Computed values

Q: What does DD-r2SCAN give for Si_{i}–Bi_{Si} in diamond cubic silicon (Fd-3m) (M_tot = 1 μ_B at q = +2, M_tot = 0 μ_B at q = +1, metastable state at q = +1) (remark: one charge is never the lowest (negative U); it has rearranged away from the named sites; the pair isn't bound at some charges)?
A: The total mass-weighted distortion ΔQ (+2/+1) is 2.89 amu^½ Å and the maximum atomic displacement between charge states +2 and +1 is 0.50 Å.

Task: estimate the DD-RSH-CAM result for Pt on Bi's site in rhombohedral Bi2Te3 (R-3m) (remark: spin-orbit coupling matters here, and is left out; less sure for a partly filled d or f shell; this method missed its lab check).
Answer: ε(+/-) − Ev 0.45 eV and Ec − ε(+/-) 0.25 eV

Q: What does HISS give for Ga_Si near the Si3N4/Al0.25Ga0.75N heterointerface on the polar faces (0.8 Å into the amorphous Si3N4 from interface 2, the N face, (000-1), of Al0.25Ga0.75N against Si3N4, at a site bonded to 4 N) (remark: one site in one model; shallow levels aren't counted)?
A: The lowest-energy charge state with the Fermi level at the Al0.25Ga0.75N valence band edge is 0.00 e and the q(EF = E_CBM), Al0.25Ga0.75N is -1 e.

Task: estimate the PBEsol ΔSCF on r2SCAN+rVV10 geometries result for a surface O atom (bonded to 2 Hf, and to Cl of the adsorbate; 0.1 Å above the adsorbate-free surface's top heavy atom) beside reacted Cl2 (split into Cl (on Hf) and Cl (on O)) on bare m-HfO2(001) surface (coverage 0.95 × 10¹⁴ cm⁻²) (remark: its lab check passed, but had no case like this; the surface is metastable, as it has a lower form; other products may be lower; less sure, as electrons probably drifted into a level that the hole pulls down).
Answer: EB(O 1s) (adsorbate-free surface E_vac = 0, calibrated to one experimental line) 538.10 eV and ΔBE(O 1s) vs. the substrate peak 1.92 eV

Q: What does HSE06 on r2SCAN geometries give for the 3C polytype of SiC (F-43m) in which sulfur substitutes for 1.56% of the silicon atoms (7.6×10²⁰ dopants per cm³) (neutral dopants in a periodic supercell, lattice constants fixed at the undoped r2SCAN values, -43m site symmetry, without SOC) (remark: this method missed its lab check; another form is close in energy, and other methods may prefer it)?
A: The optical effective mass of the undoped host in the rigid-band approximation at the same electron concentration is 0.362 m_0 and the bare plasma frequency ωp of the pristine host under rigid-band n-type doping to the same carrier density is 2.40 eV.

Task: estimate the DFT-r2SCAN result for Vac_{N}–Li_{Ga} in α-gallium nitride (charge +1, atom: Li with 3 N at 1.93 to 1.94 Å, part of the defect).
Answer: Li Bader charge q (ground state) 0.83 e

Q: What does rev-vdW-DF2 give for MoO2Cl2 on Si-terminated Mo3Si(110) with a preadsorbed CH3 density of 7.4 × 10¹⁴ cm⁻² (simulation cell of 1.35 nm² in the surface plane) (remark: this method missed its lab check on clean surfaces; the surface itself rearranges; the layer rearranges into a higher form than its reference, and a lower one may exist; it may split as it lands; the layer has a lower arrangement that the search missed)?
A: The ΔE_ads relative to the clean surface (positive = weaker adsorption) is 1.71 eV.

Task: estimate the r2SCAN with HSE06 band edges result for the Ce_{Ti} defect in tetragonal perovskite BTO (growth conditions chosen to minimise the dopant's formation energy, chemical potentials of -4.51 eV (Ce) and -4.41 eV (Ti) referenced to the elements) (remark: the perfect host is probably unstable at 0 K; not checked against measurements).
Answer: defect formation energy at the valence band maximum (q = 0) 0.73 eV and defect formation energy E^f for a mid-gap Fermi level 0.73 eV

Q: What does r2SCAN+rVV10 give for a surface Si atom (bonded to 3 Co and 2 Si, and to Br and Ti of the adsorbate; 0.1 Å below the adsorbate-free surface's top heavy atom) beside reacted TiBr4 (split into Br3Ti (on Co and Si) and Br (on Co and Si)) on clean CoSi2(111) surface with Si–Co–Si trilayer termination (coverage 0.91 × 10¹⁴ cm⁻²) (remark: other products may be lower)?
A: The shortest Si-Co bond distance is 2.22 Å, the maximum Si–Co bond length is 2.27 Å, the length of the shortest silicon–silicon bond is 2.52 Å, the length of the longest silicon–silicon bond is 2.54 Å, the r(Si_surf–Br_ads) is 2.38 Å and the r(Si_surf–Ti_ads) is 2.63 Å.

Task: estimate the harmonic transition-state theory on optB88-vdW//rev-vdW-DF2 result for the reaction MoHCp(CO)3* → MoHCp(CO)2* + CO* on Mo(110) precovered with 9.1 NH per nm² (1.75 nm² cell) (remark: the same calculation in rev-vdW-DF2 missed its lab check on clean surfaces' barriers; an adsorbed state may be short-lived; it may split as it lands; the layer has a lower arrangement that the search missed; may be too fast, as any rise to the separated fragments isn't counted).
Answer: log10 of the forward rate coefficient in s⁻¹ at 200 °C 10.5, log10 of the forward rate coefficient in s⁻¹ at 300 °C 11.0 and log10 of the forward rate coefficient in s⁻¹ at 400 °C 11.3

Task: estimate the HSE06 at r2SCAN's lattice result for H_{i}–Vac_{Zn} in cubic zinc selenide (charge -1, C3v symmetry, local vibrational mode: the 2nd highest of 2, a bend or wag of H across its bond to Se, 2-fold degenerate).
Answer: ω_harm (64-site cell, 1 k-point) 511 1/cm

Task: estimate the HSE06-D3(BJ)//r2SCAN+rVV10 result for the ligand transfer F* + TiBr4 → Br* + TiFBr3, which hands Br to a top Zr atom (originally bonded to 6 F) on β-ZrF4 (100) surface (lateral cell area of 1.54 nm²) (remark: r2SCAN+rVV10 missed its lab check on barriers; a higher saddle may lie on the way; the saddle may be that of another motion).
Answer: intrinsic barrier from the adsorbed state 0.17 eV, transition-state energy relative to the separated reactants -0.77 eV and reverse activation energy from the adsorbed products 0.06 eV